First-principles data

formula; case; method; remark; result
aqueous cleavage of the Hf-N bond of Hf(NH2)3-NHHf(NH2)3 (a cluster model of a nitrogen-rich nitride of Hf) by water; 3 further explicit waters, in pure water, hydrolysis; PBE0-D3(BJ)/SMD//B3LYP-D4; "this method missed its lab check; includes the metal's uptake of water; the metal may hold too few waters; forms with a further bridge, which can be much lower, were left out"; "reactant-complex free energy at 25 °C, referenced to the free reactants -377.5 kJ mol⁻¹; Gibbs free energy of activation for Hf–N bond cleavage at 25 °C relative to the separated reactants -329.9 kJ mol⁻¹; Gibbs free energy of the product complex relative to the separated reactants at 25 °C -340.0 kJ mol⁻¹"
aqueous oxidation of the Si-Si bond of Si(OSiH3)(SiH3)2-SiH3 (a cluster model of silicon under its native oxide) by H2O2; 3 further explicit waters, etchant at 1 mol/L, multistep oxidation; PBE0-D3(BJ)/SMD//B3LYP-D4; this method missed its lab check; "reactant-complex free energy at 25 °C, referenced to the free reactants 28.6 kJ mol⁻¹; ΔG(INT) vs. separated reactants (adduct, 25 °C) 84.6 kJ mol⁻¹; second transition-state free energy at 25 °C for silicon–oxygen bond formation with hydrogen transfer and cleavage of the Si–Si and O–O bonds, referenced to infinitely separated reactants 93.7 kJ mol⁻¹; Gibbs free energy of the product complex relative to the separated reactants at 25 °C -465.3 kJ mol⁻¹"
aqueous cleavage of the Hf-O bond of Hf(OH)3-OTi(OH)3 (a cluster model of doped or mixed HfO2) by HF2⁻; 3 further explicit waters, etchant at 1 mol/L, a path on which the metal first binds the new group; r2SCAN-D4/SMD//B3LYP-D4; "this method missed its lab check; includes the metal's uptake of water; the metal may hold too few waters; forms with a further bridge, which can be much lower, were left out"; "reactant-complex free energy at 25 °C, referenced to the free reactants -33.2 kJ mol⁻¹; free energy of intermediate 1 (bond not yet cleaved, new ligand other than water bound to the metal) at 25 °C with respect to the separated reactants -92.8 kJ mol⁻¹; Gibbs free energy change ΔG on going from the separated reactants to the second TS (Hf–F bond formation) at 25 °C -58.5 kJ mol⁻¹; Gibbs free energy of the second intermediate (bond intact, new non-water ligand on the metal) relative to the separated reactants at 25 °C -124.5 kJ mol⁻¹; Gibbs energy ΔG of transition state 3 (involving 3 hydrogen transfers) at 25 °C referenced to the reactants at infinite separation -71.8 kJ mol⁻¹; Gibbs energy ΔG at 25 °C of the third intermediate referenced to the separated reactants (uncleaved bond, new ligand other than water at the metal centre) -99.8 kJ mol⁻¹"
cleavage of the SiF-Si bond beneath the dimer of the H-capped Si9 cage model of Si(100) by HF2⁻ in water; 3 further explicit waters, etchant at 1 mol/L, associative path; LC-ωPBE-D3(BJ)/SMD//B3LYP-D4; this method missed its lab check; "reactant-complex free energy at 25 °C, referenced to the free reactants 29.4 kJ mol⁻¹; relative Gibbs energy of TS1 (Si-F formation, 25 °C, separated reactants taken as zero) 52.6 kJ mol⁻¹; relative free energy ΔG of the adduct IM1 at 25 °C (separated reactants taken as zero) 41.6 kJ mol⁻¹; second-intermediate free energy referenced to the free reactants (bond broken, entering group bonded to the centre, 25 °C) 89.5 kJ mol⁻¹; Gibbs free energy of intermediate 3 (bond cleaved, new group on the central atom) relative to the separated reactants at 25 °C 78.7 kJ mol⁻¹; Gibbs free energy of the product complex relative to the separated reactants at 25 °C -79.9 kJ mol⁻¹"
the aqueous cleavage of the Sn-O bond of Sn(OH)3-OSn(OH)3 (a cluster model of SnO2) by HF with H3O⁺; 3 further explicit waters, etchant at 1 mol/L, its parts already together, a path on which the metal first binds the new group; LC-ωPBE-D3(BJ)/SMD//B3LYP-D4; "this method missed its lab check; includes the metal's uptake of water; the metal may hold too few waters; forms with a further bridge, which can be much lower, were left out"; "reactant-complex free energy at 25 °C, referenced to the free reactants -91.1 kJ mol⁻¹; relative Gibbs energy of TS1 (Sn-F formation, 25 °C, separated reactants taken as zero) -68.3 kJ mol⁻¹; ΔG of the intermediate vs. separated reactants (bond intact, new ligand other than H2O on the metal, 25 °C) -137.2 kJ mol⁻¹; ΔG‡(TS2) with respect to the separated reactants for Sn–O bond scission at 25 °C -92.0 kJ mol⁻¹; Gibbs free energy of the product complex relative to the separated reactants at 25 °C -106.3 kJ mol⁻¹"
the aqueous cleavage of the Ge-F bond of [GeF4-F]⁻ by water; 3 further explicit waters, in pure water, associative path; ωB97M-V/SMD//B3LYP-D4; this method missed its lab check; "reactant-complex free energy at 25 °C, referenced to the free reactants 21.6 kJ mol⁻¹; relative Gibbs energy of TS1 (Ge-O formation, 25 °C, separated reactants taken as zero) 29.0 kJ mol⁻¹; relative free energy ΔG of the adduct IM1 at 25 °C (separated reactants taken as zero) -28.3 kJ mol⁻¹; Gibbs free energy of the second intermediate (adduct) relative to the separated reactants at 25 °C -8.7 kJ mol⁻¹; Gibbs free energy of TS3 (Ge-F bond cleavage and H transfer) relative to the separated reactants at 25 °C 33.3 kJ mol⁻¹; Gibbs free energy of the product complex relative to the separated reactants at 25 °C -2.8 kJ mol⁻¹"
Si–O bond-breaking reaction in the etching of SiO2 by aqueous HF2⁻ with NH4⁺, modeled by the Si(OSiH3)(OH)2-OSiH3 cluster; 3 further explicit waters, etchant at 1 mol/L, its parts already together, associative path; LC-ωPBE-D3(BJ)/SMD//B3LYP-D4; this method missed its lab check; "reactant-complex free energy at 25 °C, referenced to the free reactants 15.4 kJ mol⁻¹; relative Gibbs energy of TS1 (Si-F formation, 25 °C, separated reactants taken as zero) 60.1 kJ mol⁻¹; relative free energy ΔG of the adduct IM1 at 25 °C (separated reactants taken as zero) 34.2 kJ mol⁻¹; Gibbs free energy of the second intermediate (adduct) relative to the separated reactants at 25 °C 42.1 kJ mol⁻¹; Gibbs free energy of the product complex relative to the separated reactants at 25 °C 24.0 kJ mol⁻¹"
the aqueous cleavage of the Ge-O bond of GeCl(OH)2-OGeH3 (a cluster model of GeO2) by OH⁻; 3 further explicit waters, etchant at 1 mol/L, associative path; ωB97M-V/C-PCM//B3LYP-D4; this method missed its lab check; "reactant-complex free energy at 25 °C, referenced to the free reactants -22.8 kJ mol⁻¹; relative Gibbs free energy of TS1 (Ge-O bond forming and 2 H transfers, 25 °C, separated reactants set to zero) 6.8 kJ mol⁻¹; relative free energy ΔG of the adduct IM1 at 25 °C (separated reactants taken as zero) -63.9 kJ mol⁻¹; Gibbs free energy change from the isolated reactants to the second transition state (involving 2 H transfers) at 25 °C 0.2 kJ mol⁻¹; Gibbs free energy of the second intermediate (adduct) relative to the separated reactants at 25 °C -5.2 kJ mol⁻¹; Gibbs energy ΔG of the Ge–O bond-breaking transition state TS3 at 25 °C referenced to infinitely separated reactants 0.8 kJ mol⁻¹"